Relaxed structures from a DFT study of the reaction Si2H6* → 2 SiH3* on Ir(111) precovered with 3.1 acac per nm²

They can include metastable forms and reference structures, such as a clean host or a free molecule. Learned potentials proposed many of the starting structures, and made any amorphous part.

A slab (C25H35Ir150O10), relaxed in rev-vdW-DF2 with the first 100 atoms held:
220
Lattice="13.643 0 0 -6.8215 11.8152 0 0 0 30" pbc="T T F"
Ir 1.364 0.788 6
Ir 4.093 0.788 6
Ir 6.821 0.788 6
Ir 9.55 0.788 6
Ir 12.279 0.788 6
Ir 0 3.151 6
Ir 2.729 3.151 6
Ir 5.457 3.151 6
Ir 8.186 3.151 6
Ir 10.914 3.151 6
Ir -1.364 5.514 6
Ir 1.364 5.514 6
Ir 4.093 5.514 6
Ir 6.822 5.514 6
Ir 9.55 5.514 6
Ir -2.729 7.877 6
Ir 0 7.877 6
Ir 2.729 7.877 6
Ir 5.457 7.877 6
Ir 8.186 7.877 6
Ir -4.093 10.24 6
Ir -1.364 10.24 6
Ir 1.364 10.24 6
Ir 4.093 10.24 6
Ir 6.822 10.24 6
Ir 0 0 8.228
Ir 2.729 0 8.228
Ir 5.457 0 8.228
Ir 8.186 0 8.228
Ir 10.914 0 8.228
Ir -1.364 2.363 8.228
Ir 1.364 2.363 8.228
Ir 4.093 2.363 8.228
Ir 6.822 2.363 8.228
Ir 9.55 2.363 8.228
Ir -2.729 4.726 8.228
Ir 0 4.726 8.228
Ir 2.729 4.726 8.228
Ir 5.457 4.726 8.228
Ir 8.186 4.726 8.228
Ir -4.093 7.089 8.228
Ir -1.364 7.089 8.228
Ir 1.364 7.089 8.228
Ir 4.093 7.089 8.228
Ir 6.821 7.089 8.228
Ir -5.457 9.452 8.228
Ir -2.729 9.452 8.228
Ir 0 9.452 8.228
Ir 2.729 9.452 8.228
Ir 5.457 9.452 8.228
Ir 0 1.575 10.456
Ir 2.729 1.575 10.456
Ir 5.457 1.575 10.456
Ir 8.186 1.575 10.456
Ir 10.914 1.575 10.456
Ir -1.364 3.938 10.456
Ir 1.364 3.938 10.456
Ir 4.093 3.938 10.456
Ir 6.822 3.938 10.456
Ir 9.55 3.938 10.456
Ir -2.729 6.301 10.456
Ir 0 6.301 10.456
Ir 2.729 6.301 10.456
Ir 5.457 6.301 10.456
Ir 8.186 6.301 10.456
Ir -4.093 8.665 10.456
Ir -1.364 8.665 10.456
Ir 1.364 8.665 10.456
Ir 4.093 8.665 10.456
Ir 6.821 8.665 10.456
Ir -5.457 11.027 10.456
Ir -2.729 11.027 10.456
Ir 0 11.027 10.456
Ir 2.729 11.027 10.456
Ir 5.457 11.027 10.456
Ir 1.364 0.788 12.684
Ir 4.093 0.788 12.684
Ir 6.821 0.788 12.684
Ir 9.55 0.788 12.684
Ir 12.279 0.788 12.684
Ir 0 3.151 12.684
Ir 2.729 3.151 12.684
Ir 5.457 3.151 12.684
Ir 8.186 3.151 12.684
Ir 10.914 3.151 12.684
Ir -1.364 5.514 12.684
Ir 1.364 5.514 12.684
Ir 4.093 5.514 12.684
Ir 6.822 5.514 12.684
Ir 9.55 5.514 12.684
Ir -2.729 7.877 12.684
Ir 0 7.877 12.684
Ir 2.729 7.877 12.684
Ir 5.457 7.877 12.684
Ir 8.186 7.877 12.684
Ir -4.093 10.24 12.684
Ir -1.364 10.24 12.684
Ir 1.364 10.24 12.684
Ir 4.093 10.24 12.684
Ir 6.822 10.24 12.684
Ir 2.721 0.013 14.924
Ir 5.466 0.009 14.919
Ir 10.908 0.002 14.878
Ir -1.365 2.381 14.91
Ir 1.352 2.36 14.902
Ir 4.081 2.362 14.937
Ir 6.815 2.381 14.94
Ir 9.554 2.376 14.879
Ir -2.713 4.735 14.927
Ir 0.006 4.731 14.901
Ir 2.727 4.723 14.949
Ir 5.451 4.725 14.9
Ir 8.182 4.737 14.943
Ir -1.37 7.073 14.896
Ir 1.369 7.103 14.928
Ir 6.828 7.088 14.905
Ir 9.546 7.086 14.895
Ir -2.733 9.444 14.879
Ir 5.446 9.432 14.927
Ir 8.181 9.449 14.926
Ir 0.007 9.457 14.89
Ir 2.718 9.456 14.899
Ir 1.356 11.813 14.902
Ir 6.822 11.807 14.893
Ir 4.066 7.097 14.958
Ir 5.467 6.303 17.046
Ir -1.346 8.682 17.02
Ir -2.726 10.996 17.045
Ir 5.439 11.042 17.023
Ir -0.038 1.522 17.102
Ir 2.696 1.561 17.128
Ir 5.462 1.569 17.097
Ir 8.231 1.588 17.067
Ir 10.895 1.591 17.073
Ir 1.377 3.903 17.067
Ir 9.589 3.918 17.075
Ir -2.697 6.298 17.09
Ir 0.006 6.306 17.093
Ir 4.112 8.684 17.139
Ir 6.816 8.666 17.117
Ir -5.429 11.001 17.106
Ir -0.001 11.055 17.105
Ir 4.135 3.938 17.165
Ir 6.874 3.949 17.157
Ir 2.732 6.308 17.151
Ir 8.179 6.327 17.183
Ir -4.027 8.642 17.16
Ir 1.347 8.701 17.154
Ir 2.75 11.05 17.16
Ir -1.315 3.94 17.258
C 0.009 5.838 19.123
O -2.77 6.844 19.051
C -3.792 7.769 19.109
O 3.988 9.352 19.087
C 2.889 10.19 19.11
C 0.029 1.323 19.197
O 5.274 1.5 19.17
O 2.398 1.828 19.206
O 0.918 3.666 19.21
C -0.437 4.347 19.164
C 8.515 6.937 19.212
O 6.775 8.575 19.223
C 1.619 9.268 19.193
O -0.133 10.892 19.204
O -5.664 11.018 19.214
C 4.332 3.733 19.277
O 6.656 4.35 19.312
O 2.413 6.204 19.258
H -0.905 1.687 19.635
H -0.778 6.436 19.614
C 1.203 2.195 19.693
C 5.479 4.56 19.719
C -6.544 11.774 19.707
C 4.679 2.378 19.826
H 3.418 4.091 19.765
H 8.73 6.043 19.82
C 1.303 6.06 19.824
H 1.911 8.41 19.812
C 0.486 9.963 19.787
C 7.505 7.775 19.858
H -2.512 9.291 19.879
H 10.697 0.075 19.997
H 8.94 0.073 20.231
H -2.214 4.785 20.208
C -3.464 8.818 20.158
H -4.224 9.609 20.208
C 3.011 11.246 20.201
C -1.375 4.083 20.332
H 4.977 6.54 20.321
H 11.842 3.073 20.35
H 5.725 10.447 20.616
C 5.251 5.58 20.794
C 6.398 11.262 20.933
C 1.267 2.3 21.219
H -3.344 8.342 21.153
H -0.525 8.687 21.157
C 0.037 9.637 21.183
H 3.15 10.76 21.187
C 4.61 2.112 21.307
H -0.899 4.295 21.308
C 1.313 6.129 21.329
H 12.64 0.225 21.443
H 4.417 5.29 21.448
H 6.164 5.708 21.381
C 7.419 7.854 21.363
H 4.18 1.116 21.478
H 1.963 3.094 21.513
H 1.638 1.348 21.627
H -0.63 10.421 21.562
H 7.138 10.83 21.623
H 5.643 2.105 21.694
H 0.282 2.509 21.651
H 1.221 5.108 21.734
H 2.248 6.576 21.693
H 0.449 6.695 21.701
H 6.39 8.057 21.685
H 8.046 8.695 21.693
H 4.033 2.868 21.85
H 7.808 6.948 21.842
H 0.898 9.499 21.853
